r2SCAN on r2SCAN+rVV10 geometries predicts that an F atom (in FN; bonded to N; accepting an H bond from O) of reacted NF3 (split into FNO (with O from the slab, with no bond to the surface) and 2 × F (on Si)) on dried amorphous SiO2, with strained, exposed Si and 1.4 free OH per nm² (coverage 0.69 per nm²) (remark: one small patch, and a learned potential made the glass; the surface is metastable, as it has a lower form; other products may be lower; less sure, as electrons probably drifted into a level that the hole pulls down) has a q_Bader(F) with the core hole (hole charge included) of 0.07 e and a Bader electron gain ΔN of the adsorbate in response to core ionization (overestimates the transferred charge) of 0.39.

r2SCAN on r2SCAN+rVV10 geometries gives an F atom (bonded to 2 Zr of the surface) of reacted ClF3 (split into ClF (on O and Zr) and 2 × F (on Zr)) on clean (-111)-oriented monoclinic ZrO2 surface (coverage 0.75 per nm²) (remark: other products may be lower) a Bader effective charge of fluorine in the ground state of -0.77 e, a q_Bader(F) with the core hole (hole charge included) of -0.02 e and a Bader electron gain ΔN of the adsorbate in response to core ionization (overestimates the transferred charge) of 0.21.

r2SCAN on r2SCAN+rVV10 geometries gives an F atom (bonded to C; one of 3 alike) of intact adsorbed CF3 on adsorbate-free Rh (111) facet (coverage 1.01 per nm²) a Bader effective charge of fluorine in the ground state of -0.68 e, a q_Bader(F) with the core hole (hole charge included) of 0.02 e and a Bader electron gain ΔN of the adsorbate in response to core ionization (overestimates the transferred charge) of 0.46.

r2SCAN on r2SCAN+rVV10 geometries predicts that an F atom (bonded to Ga of the surface; F-surface Ga 1.75 Å) of reacted NF3 (split into NO (with O from the slab, on O), F (on In and Zn) and 2 × F (on Ga)) on pristine surface of amorphous InGaZnO4 (coverage 0.86 per nm²) (remark: one small patch, and a learned potential made the glass; other products may be lower) has a Bader effective charge of fluorine in the ground state of -0.73 e, a q_Bader(F) with the core hole (hole charge included) of 0.03 e and a Bader electron gain ΔN of the adsorbate in response to core ionization (overestimates the transferred charge) of 0.22.

r²SCAN predicts that one fluorine atom introduced into the amorphous Ti35Si22N43 structure (in one cell, at the most stable site, with nearby atoms Ti 1.99, Ti 2.10, N 2.69 Å away) (remark: a learned potential made the glass) has a QTAIM charge on F of -0.80 e, an estimated partial volume per F atom of 3.7 Å3 and a greatest distance moved by a host atom (one of the silicon atoms) of 0.70 Å.

r²SCAN gives F_i migration in cubic ruthenium monosilicide (RuSi) (space group Pm-3m, cubic) (at the highest saddle for diffusion in three dimensions, F next to 1 Si and 2 Ru) a net Bader charge of fluorine of -0.93 e and a volume of the F atom's Bader basin of 7.5 Å3.

r2SCAN on r2SCAN+rVV10 geometries gives an F atom (bonded to Ti of the surface; one of 4 alike) of reacted SF6 (split into F2S (with no bond to the surface) and 4 × F (on Ti)) on bare TiN (100) substrate (coverage 0.86 per nm²) (remark: other products may be lower) a Bader effective charge of fluorine in the ground state of -0.65 e, a q_Bader(F) with the core hole (hole charge included) of 0.01 e and a Bader electron gain ΔN of the adsorbate in response to core ionization (overestimates the transferred charge) of 0.44.

r2SCAN on r2SCAN+rVV10 geometries predicts that an F atom (bonded to Ta of the surface; F-surface Ta 1.88 Å) of reacted NF3 (split into N (on Ta) and 3 × F (on Ta)) on TaN(100) (cubic, clean, distorted) (coverage 0.65 per nm²) (remark: the thin slab distorts; the surface is metastable, as it has a lower form; other products may be lower) has a Bader effective charge of fluorine in the ground state of -0.67 e, a q_Bader(F) with the core hole (hole charge included) of 0.01 e and a Bader electron gain ΔN of the adsorbate in response to core ionization (overestimates the transferred charge) of 0.34.

r2SCAN on r2SCAN+rVV10 geometries gives an F atom (in a molecule with no bond to the surface; bonded to Cl; one of 2 alike) of intact adsorbed ClF3 on amorphous Al2O3 with 7.2 F atoms/nm² (coverage 0.90 per nm²) (remark: one small patch, and a learned potential made the glass; the surface is metastable, as it has a lower form; partly dissociated, with a bond stretched by over 18%; a bond of the surface opens) a Bader effective charge of fluorine in the ground state of -0.38 e and a range of initial-state F 1s core-level shifts among like atoms (max − min) of 0.29 eV.

r2SCAN on r2SCAN+rVV10 geometries gives an F atom (in F5W; bonded to W; F-W 1.92 Å) of the adsorbed product of the step N-H* + WF6 → N-WF5* + HF on β-Si3N4(0001) with 6.0 NH2 and 6.0 NH per nm² (coverage 0.67 per nm²) (remark: the product may have lower forms; less sure, as electrons probably drifted into a level that the hole pulls down) a q_Bader(F) with the core hole (hole charge included) of 0.04 e and a Bader electron gain ΔN of the adsorbate in response to core ionization (overestimates the transferred charge) of 0.36.

r²SCAN predicts that F migration by the interstitial mechanism in TaSi2 (space group P6222) (at the highest saddle for diffusion in three dimensions, F next to 2 Si and 1 Ta) has a net Bader charge of fluorine of -1.02 e and a volume of the F atom's Bader basin of 8.2 Å3.

r2SCAN on r2SCAN+rVV10 geometries predicts that an F atom (in F4Hf; bonded to Hf; one of 3 alike) of reacted HfF4 (turned into ClF4Hf (with Cl from the slab, on Si)) on Si(100)-(2×1):Cl with Cl–Si–Si–Cl dimers (coverage 0.85 per nm²) (remark: other products may be lower) has a Bader effective charge of fluorine in the ground state of -0.67 e, a q_Bader(F) with the core hole (hole charge included) of 0.06 e, a Bader electron gain ΔN of the adsorbate in response to core ionization (overestimates the transferred charge) of 0.21 and a range of initial-state F 1s core-level shifts among like atoms (max − min) of 0.28 eV.